formula	symmetry	functional	remark	magnetization M [μB/atom]	measured
AuTaO4	C2/c	r2SCAN+rVV10	-	0.00	-
LuIr3Te2	P-3m1	r2SCAN+D4	-	0.00	-
Li5Be2Si2	P-3m1	DFT-r2SCAN	-	0.00	-
Ni2GaSi2	P63/mmc	DFT-r2SCAN	-	0.00	-
Na5LiAl2F12	R3	DFT-r2SCAN	-	0.00	-
spinel CuCr2Te4	-	DFT-r2SCAN	-	0.78	saturation moment per atom = 0.704 μB (spinel, 4 K)
KNa11Al4F24	R3	HSEsol	-	0.00	-
Cs3BiTe3	Pnma	r2SCAN+rVV10	-	0.00	-
MgCdZnAs2	P3m1	r2SCAN+rVV10	-	0.00	-
Mn3Al	I4/mmm	DFT-r2SCAN	-	0.51	-
InGa2Se4	Cc	DFT-r2SCAN	-	0.00	-
W3Ge2	I4/mmm	DFT-PBEsol	-	0.00	-
SrLaZrTaO4N2	P21	DFT-HSE06	-	0.00	-
CaCuOI2	P-3m1	r2SCAN+rVV10	-	0.00	-
MgGaAlO4	Imma	DFT-r2SCAN	-	0.00	-
Y2GaAl5	P4/mmm	DFT-PBEsol	-	0.00	-
Y2NiZn	Fm-3m	DFT-r2SCAN	-	0.00	-
FeB2O4	I-42d	r2SCAN+U	the magnetic order is undecided	0.19	-
Ba6Sn2NBr	P21/c	DFT-r2SCAN	-	0.00	-
TaV3O6	R3	r2SCAN+U+rVV10	-	0.20	-
scheelite LuNbO4	I41/a	DFT-r2SCAN	-	0.00	-
Nd2Zn6Ge3	P-62m	DFT-r2SCAN	4f moments left out	0.00	-
Mg2TiH6	P-3m1	DFT-r2SCAN	-	0.00	-
Cu2FeAlO4	Pmn21	r2SCAN+U	the magnetic order is undecided	0.62	-